Calculated properties

r2SCAN meta-GGA gives cubic AgPdZrMg in F-43m a V/N of 18.1 Å^3/atom. r²SCAN+rVV10 predicts that triclinic GeHTe in P-1 has a V/N of 23.6 Å^3/atom.